Calculated properties

Pd<sub>14</sub>ZnAs (Amm2), neutral Pd vacancy (site 6 of 7), supercell size: 32 atoms, reference: pure elements / PET-OMAD-S (machine-learned potential) / formation energy E<sub>f</sub> 1.1 eV
In<sub>7</sub>GaP<sub>4</sub>As<sub>4</sub> (Pmm2), neutral O in an interstitial position, supercell size: 32 atoms, reference: pure elements / r2SCAN / formation energy E<sub>f</sub> -1.4 eV
Si<sub>4</sub>GeSn<sub>3</sub> (P3m1), neutral Ge on the Si site (site 2 of 4), supercell size: 32 atoms, reference: pure elements / SevenNet-0 (machine-learned potential) / formation energy E<sub>f</sub> -0.1 eV
Ti2VSi3 (Amm2), neutral Si-on-Ti antisite (site 1 of 2), 36-atom cell, from the pure elements / BEEF-vdW (remark: doubtful: it includes the strain energy of another functional's geometry) / formation energy E<sub>f</sub> 0.8 eV
Sr<sub>2</sub>LaNbN<sub>4</sub> (Pmn2<sub>1</sub>), neutral Sr self-interstitial, supercell size: 32 atoms, reference: pure elements / PBEsol (remark: doubtful) / formation energy E<sub>f</sub> 3.1 eV
La<sub>6</sub>GeAs<sub>3</sub>S<sub>2</sub> (P-1), neutral S self-interstitial, supercell size: 36 atoms, reference: pure elements / PBEsol / formation energy E<sub>f</sub> -0.6 eV
CdBiSb (P1), neutral Bi on the Cd site (site 2 of 2), supercell size: 36 atoms, reference: pure elements / r2SCAN / formation energy E<sub>f</sub> 0.2 eV
LaY<sub>3</sub>Pd<sub>12</sub> (P4/mmm), neutral La on the Y site (site 1 of 2), supercell size: 32 atoms, reference: pure elements / mBEEF (remark: doubtful: it includes the strain energy of another functional's geometry) / formation energy E<sub>f</sub> 0.2 eV
BaAu<sub>6</sub>Si<sub>8</sub> (R-3), neutral Ne in an interstitial position, supercell size: 30 atoms, reference: pure elements / r2SCAN / formation energy E<sub>f</sub> 2.9 eV
La<sub>2</sub>PtPd<sub>5</sub> (Pbam), neutral La on the Pd site (site 3 of 3), supercell size: 32 atoms, reference: pure elements / r2SCAN / formation energy E<sub>f</sub> 0.9 eV
HfNbCN (P3m1), neutral C vacancy (next to 6 Nb), supercell size: 32 atoms, reference: pure elements / BEEF-vdW (remark: doubtful: it includes the strain energy of another functional's geometry) / formation energy E<sub>f</sub> 0.9 eV
Ba<sub>3</sub>Ca<sub>3</sub>As<sub>2</sub>P<sub>4</sub> (P-62m), neutral O in an interstitial position, supercell size: 36 atoms, reference: pure elements / SevenNet-l3i5 (machine-learned potential) / formation energy E<sub>f</sub> -2.9 eV
La<sub>2</sub>Zn<sub>4</sub>Ga<sub>3</sub>Sn (P-4m2), neutral Zn self-interstitial, supercell size: 30 atoms, reference: pure elements / r²SCAN+SOC (remark: doubtful: it includes the strain energy of another functional's geometry) / formation energy E<sub>f</sub> 2.2 eV
Pb2HfNbO6 (I4mm, No. 107), neutral antisite Nb on the Pb sublattice, 30-site supercell, all Δμ = 0 relative to the elemental phases / LDA (remark: doubtful: it includes the strain energy of another functional's geometry) / formation energy E<sub>f</sub> 0.8 eV
Ir3Pt (P4/mmm), neutral Pt vacancy, 48-atom cell, Ir-rich / HSE06 (remark: doubtful: it includes the strain energy of another functional's geometry) / formation energy E<sub>f</sub> 1.8 eV
Cu4MnSe4 (I-42m), neutral Cu interstitial, 36-atom cell, from the pure elements / PET-OMat-S (machine-learned potential) / formation energy E<sub>f</sub> 0.4 eV
Ag<sub>2</sub>PdO<sub>2</sub> (C2/m), neutral Ag vacancy, supercell size: 35 atoms, reference: pure elements / LDA (remark: doubtful: it includes the strain energy of another functional's geometry) / formation energy E<sub>f</sub> 1.1 eV
PdAl<sub>3</sub> (Pnma), neutral Al vacancy (site 1 of 2), supercell of 32 atoms, under palladium-rich conditions / r2SCAN (remark: doubtful) / formation energy E<sub>f</sub> 0.5 eV
SrCu<sub>3</sub> (C2/m), neutral Cu vacancy (site 4 of 4), supercell of 36 atoms, under strontium-rich conditions / r²SCAN+SOC (remark: doubtful: it includes the strain energy of another functional's geometry) / formation energy E<sub>f</sub> 0.8 eV
Sn<sub>2</sub>SSe (R3m), neutral S vacancy, supercell size: 28 atoms, reference: pure elements / rVV10 (remark: doubtful: it relaxed to a cell whose proportions differ from the given one's by over 8%) / formation energy E<sub>f</sub> 2.3 eV
K<sub>2</sub>IrF<sub>6</sub> (P-3m1), neutral H in an interstitial position, supercell size: 27 atoms, reference: pure elements / r2SCAN / formation energy E<sub>f</sub> -0.2 eV
Pt<sub>2</sub>Ni<sub>2</sub>GeSi (P4mm), neutral Si vacancy, supercell size: 24 atoms, reference: pure elements / r2SCAN / formation energy E<sub>f</sub> 3.0 eV
M-carbon (C) (C2/m), neutral C vacancy (site 3 of 4), 32-atom cell, from the pure elements / PBEsol / formation energy E<sub>f</sub> 5.9 eV
TiNb<sub>3</sub> (Fm-3m), neutral Nb vacancy (next to 8 Nb), supercell of 32 atoms, under titanium-rich conditions / r²SCAN+SOC (remark: doubtful) / formation energy E<sub>f</sub> 1.6 eV